Compound	Space group	System	Method	Remark	Result	experiment
orthorhombic AlInS$_2$	Ima2, No. 46	Zn$_{\mathrm{Al}}$, substitution level 1/8	HSE	-	computed widest gap near the Fermi level 1.591 eV; computed gap between filled and empty levels 0.000 eV	-
monoclinic Sn$_4$Ni$_2$Pd	C2/m, No. 12	(001)-oriented surface, 10.1 Å thick layer	BEEF-vdW	-	density of states within about 0.2 eV of the Fermi level 0.586 states/eV per atom	-
Rh2PdAl3	P4/mmm	Hg substituting for Al (8-fold site), 8.33% Hg	r²SCAN	-	lattice constant a 2.986 Å; lattice constant c 9.360 Å; mean distance from the doped site to its 8 nearest neighbours 2.711 Å; change in volume per atom 2.498 %	-
Pb$_3$S$_2$I$_2$	-	thin (110)-oriented layer, ≈12-Å-thick layer with the outermost Pb substituted by Sr, indices in the ordered crystal's lattice basis	HSEsol	-	electron affinity 3.8 eV	-
keatite (SiO$_2$)	P4$_3$2$_1$2, No. 96	-	HSE	-	computed widest gap near the Fermi level 7.590 eV; computed gap between filled and empty levels 7.590 eV	SiO2 (phase not stated): band gap = 9.0 eV (300 K)
Ge2MnSe4	R-3m	-	PBEsol+DMFT	-	largest lasting moment of a d shell in the paramagnet 3.875 μB; largest instantaneous moment of a d shell 4.005 μB	-
orthorhombic Ta$_2$ZnO$_6$	Imm2, No. 44	(100)-oriented surface, 11.3 Å thick layer	GGA-PBEsol	-	surface energy 1.0 J/m2	-
monoclinic MnLi$_2$TeO$_6$	C2, No. 5	V$_{\mathrm{Li}}^{0}$ (6-fold site), simulation box of 30 atoms	r²SCAN	-	net spin moment of the cell 8 μB; largest spin moment on one atom 2.559 μB	-
Cd2MgZn3O6	Cm	-	MACE-MPA-0 (machine-learned potential)	-	bulk modulus 107 GPa	-
trigonal GaAuSc	P31m, No. 157	Li$_{\mathrm{Au}}$ (next to 6 Ga and 3 Sc), substitution level 1/9	OFR2	-	density of states within about 0.4 eV of the Fermi level 0.388 states/eV per atom	-
Y3AsS2	P-3m1	-	GGA-PBEsol	-	formation energy -2.0 eV/atom	-
tetragonal Cu$_2$SrSiS$_4$	I$\bar{4}$2m, No. 121	(100)-oriented surface, 9.2 Å thick layer	LDA	-	ionization energy 5.1 eV	-
hexagonal NiO$_2$	P6$_3$mc, No. 186	ultrathin sheet, 1 monolayer	LDA	-	ionization energy 8.3 eV	-
Sn6Te3Se2	C2/m	-	r²SCAN	-	formation energy -0.2 eV/atom	-
rhombohedral Al$_3$GaHf$_2$	R$\bar{3}$m, No. 166	Mn$_{\mathrm{Hf}}$, substitution level 1/8	r²SCAN	-	density of states within about 0.4 eV of the Fermi level 0.330 states/eV per atom; spin polarisation near the Fermi level 4.26 %; net spin moment of the cell 2.927 μB; largest spin moment on one atom 3.865 μB	-
Hf3S2Se3Te	Cm	sheet, 2 layers	HSE06+D3	-	cleavage energy 0.2 J/m2	-
monoclinic Sn$_2$In$_5$	C2/m, No. 12	-	r2SCAN+SOC	-	density of states within about 0.4 eV of the Fermi level 0.474 states/eV per atom	-
MnBr2	P63mc	-	r2SCAN+rVV10	-	largest spin moment on one atom 4.518 μB	MnBr2 (CdI2 type, P-3m1): ordered moment = 5 μB (for Mn)
tetragonal Ga$_5$Mn$_2$Ti	I4/mmm, No. 139	-	HSE	-	net magnetic moment 0.8 μB/atom	-
PtAuBi2	R-3m	-	PET-OMAD-S (machine-learned potential)	doubtful: it relaxed to a cell whose proportions differ from the given one's by over 8%	formation energy 0.0 eV/atom	-
monoclinic Cd$_3$S$_2$Se	Cc, No. 9	(010)-oriented surface, 3.6 Å thick layer	r²SCAN	-	computed band gap 2.3 eV	-
cesium zinc arsenide Cs4ZnAs2	R-3m	(11-20) slab, 12.3 Å thick film	r2SCAN+SOC	doubtful: it includes the strain energy of another functional's geometry	surface energy 0.2 J/m2	-
orthorhombic Ag$_3$NiCo$_4$	Pmm2, No. 25	Au$_{\mathrm{Ni}}$, substitution level 1/4	r²SCAN	-	lattice constant a 2.641 Å; lattice constant b 8.540 Å; lattice constant c 4.888 Å; mean distance from the doped site to its 10 nearest neighbours 2.679 Å; change in volume per atom 1.853 %	-
rhombohedral Cu$_3$VZr$_2$	R$\bar{3}$m, No. 166	-	HSE	-	longitudinal speed of sound in a polycrystal 4.497 km/s; transverse speed of sound in a polycrystal 2.076 km/s; elastic Debye temperature 275.1 K	-